DFT results

DFT-r2SCAN gives ScInN2 in P4/nmm a cell volume per atom of 12.1 Å³ per atom.

MS1 gives Ge2SnTe4 in C2/m a cell volume per atom of 29.6 Å³ per atom.